{"formula": "Li₂CdGe", "sg": "Fm-3m, no. 225", "case": "r2SCAN structure", "xc": "r²SCAN + SOC + Boltzmann transport with a constant relaxation time", "remark": "the same calculation in r2SCAN missed its lab check on Hall coefficients for a constant mean free path; the lattice has imaginary phonons at 295 K in one or more functionals; the mean Hall coefficient's sign depends on the scattering that is assumed", "ordinary RH (295 K, B → 0) [×10⁻¹⁰ m³/C]": -2.02}